DFT results

At the r²SCAN level, S replacing Si at the (131) twin boundary in C54-phase TiSi2 (occupying the Si site 2.7 Å away from the GB plane, solute areal density 1/(0.73 nm²), shortest axis a, longest axis c) (remark: not checked against measurements) shows a segregation energy from a substitutional site in bulk TiSi2 (negative if bound) of 0.17 eV.